r2SCAN+SOC run on tetragonal Ba₄Ca₃Sr (space group P4/mmm, No. 123) finished: N(E) within ~0.4 eV of E_F = 1.529 states/eV per atom
SCAN+rVV10 run on monoclinic Ag₂CdO₄ (space group C2/c, No. 15), Hg-for-Cd substitution (HgCd), 1 out of 4 finished: calculated largest gap near E_F = 1.087 eV, calculated ε(lowest unoccupied) − ε(highest occupied) = 1.087 eV
DFT-r2SCAN run on monoclinic Bi₂Sb₃TeY₆ (space group C2/m, No. 12) finished: cell length a = 19.24 angstrom, b-axis length = 4.414 angstrom, lattice constant c = 8.828 angstrom
DFT-r2SCAN run on orthorhombic Co₆Fe₅Ga (space group Immm, No. 71), neutral Fe vacancy defect (VFe) (site 1 of 3), cell size N_atoms = 24 finished: mean outward relaxation of the nearest neighbours around the defect = 0.002 angstrom, maximum change in position of a host atom = 0.024 angstrom
DFT-HSE06 run on La4AgIn (space group P4/mmm), (110) surface, 11.1 Å film finished: calculated band-gap energy = 0.00 eV
DFT-HSE06 run on tetragonal Ag₂CuInSe₄Ti (space group P-42m, No. 111) finished: average electron effective mass = 0.79 m0
DFT-r2SCAN run on monoclinic CuO₅Ti₂ (space group C2/c, No. 15) finished: highest spin moment of any atom = 0.660 Bohr magnetons
MS-PBEl run on rhombohedral HfMgSn₂ (space group R-3m, No. 166), (10-10) surface plane, 5.7 Å thin film (remark: doubtful: it includes the strain energy of another functional's geometry) finished: specific surface energy = 0.89 J/m^2
SevenNet-0 (machine-learned potential) run on monoclinic CGe₂Si₂ (space group Cm, No. 8), neutral C vacancy defect (VC) (site 1 of 2), 50 atoms per supercell, pure elements as reference finished: E_form = -0.14 eV
DFT-PBEsol run on tetragonal AlAu₂Pd₂ (space group I4/mmm, No. 139) finished: second-order elastic constant C33 = 193.9 GPa, second-order elastic constant C44 = 69.14 GPa, Voigt-Reuss-Hill Poisson ratio ν_VRH = 0.403, longitudinal wave speed c_L in a polycrystal = 4.050 km s⁻¹, transverse wave speed c_T in a polycrystalline solid = 1.632 km s⁻¹, Debye temperature (elastic) = 221.9 K
DFT-r2SCAN run on monoclinic FePd₆Zn₅ (space group C2/m, No. 12) finished: minimum interatomic distance = 2.617 angstrom
AM05 run on tetragonal Ge₂Si₈TaW₄ (space group I4/mmm, No. 139) finished: N(E) within ~0.4 eV of E_F = 0.189 states/eV per atom
DFT-HSE06 run on TaNbGe4 (space group C2/m), neutral Ge vacancy (next to 5 Ge, 3 Nb and 2 Ta), 48-atom cell, from the pure elements (remark: doubtful: it includes the strain energy of another functional's geometry) finished: E_form = 2.99 eV
DFT-PBEsol run on tetragonal GaNbO₆Sr₂ (space group I4/m, No. 87) (remark: doubtful) finished: average electron effective mass = 1.44 m0
DFT-HSE06 run on tetragonal Co₂Ni₃ (space group I4/mmm, No. 139), (1 1 0) surface plane, 5.2 Å thin film (remark: doubtful: the run may have ended in a false, metastable or unconverged electronic or spin state) finished: electron work function = 4.44 eV
DFT-PBEsol run on chalcopyrite AgAlS₂ finished: bulk modulus B_0 = 75 GPa